DFT results

| Crystal | Space group | System | Method | Remark | IP [eV] | experiment |
|---|---|---|---|---|---|---|
| Cd2AsPO6 | - | 2D form | PBEsol | doubtful | 7.4 | - |
| CdPdO2 | Pmna | (110) surface, 5.3 Å film | r2SCAN | - | 5.3 | - |
| stishovite (SiO2) | - | (001) facet, 4.0 Å slab | PBE+D3(BJ) | - | 7.0 | SiO2 (amorphous): ionisation energy = 9.4 eV |
| Mg4HgTe5(100) slab | No. 82 | 15.3 Å slab | PBEsol | - | 5.6 | - |